[r2SCAN meta-GGA] SrSnS2 (Pmn2_1), neutral v_S (next to 5 Sn and 1 Sr), 32-atom cell, from the pure elements: formation energy E_f = 2.72 eV
[HSEsol] RbMgMnCl6 (C2): largest local spin magnetic moment μ_spin = 3.846 μB
[HSE06 hybrid DFT] YInSe3 (R-3), neutral In_i, 30-atom cell, from the pure elements (remark: doubtful: it includes the strain energy of another functional's geometry): formation energy E_f = 1.57 eV
[SOGGA] Cs3HSe2O8 (C2/m), Rb_Cs (9-fold site), 1 in 6 (remark: doubtful: it includes the strain energy of another functional's geometry): substitutional energy = 0.21 eV
[DFT (PBEsol)] Zn5Pb3Si4 (P-43m): electronic DOS in a window of about ±0.4 eV centered on the Fermi energy = 0.358 states/eV per atom, maximum phonon frequency at Γ (simulation cell) = 232.5 cm-1
[r2SCAN meta-GGA] Hg3ZnSe2Te2 (Pm), As_Te (next to 4 Hg), 1 in 8: calculated energy separation between the highest filled and lowest empty states = 0.000 eV
[HSE03] Fr2PtCl6 (Fm-3m), S_Cl, 1 in 24: calculated energy separation between the highest filled and lowest empty states = 1.554 eV, total spin moment per cell = 1 μB, largest local spin magnetic moment μ_spin = 0.526 μB
[DFT (PBEsol)] GdCoSi3 (I4mm), (100)-oriented surface, 6.0 Å film: electronic DOS in a window of about ±0.2 eV centered on the Fermi energy = 0.501 states/eV per atom, degree of spin polarisation around E_F = -3.76 %, largest local spin magnetic moment μ_spin = 6.953 μB
[r2SCAN meta-GGA] ZrRhAl5 (P4/mmm), Zn_Al (12-fold site), 2.5% Zn: length of lattice vector a = 4.175 Å, cell length c = 6.749 Å, ⟨d_NN⟩ (dopant site, 12-fold coordination) = 2.906 Å, change in average atomic volume = -0.157 %
[DFT (PBEsol)] Cu2CdSnSe2Te2 (Fmm2), As_Te, 1 in 8: electronic DOS in a window of about ±0.4 eV centered on the Fermi energy = 0.271 states/eV per atom
[PBEsol+SOC] Nb2Co3Sn (P63/mmc): electronic DOS in a window of about ±0.4 eV centered on the Fermi energy = 1.389 states/eV per atom
[HSE06 hybrid DFT] Cu2ZnSiS3Se (Cm), (010) surface, 14.8 Å film: calculated lowest direct band-gap energy E_dir = 2.639 eV
[DFT (PBEsol)] Pb7SeTe6 (P-1), neutral Se-on-Te antisite (site 2 of 3), 28-atom cell, from the pure elements: formation energy E_f = -0.25 eV
[rMS-RPBEl] Ba2Ag2AsSb (P-6m2), Si_As, 1 in 4: calculated energy separation between the highest filled and lowest empty states = 0.000 eV
[HSE06 hybrid DFT] CaZn2GaAl, (100) film, about 10 Å thick ({100} on the underlying tetragonal axes): calculated electronic band gap = 0.00 eV
[r²SCAN+D3(BJ)-ATM] TaMoS3Se (P3m1), As substituting for Se (next to 3 Ta), 1 in 6: substitutional energy = 1.84 eV